Calculations on Al$_{6}$PSb$_{3}$As$_{2}$ [Pm] with PET-OMat-S (machine-learned potential) yield a mean atomic volume of 26 Å³/atom.
Calculations on SnC (tin carbide) [Fm$\bar{3}$m] with GGA-PBEsol yield a mean atomic volume of 13 Å³/atom.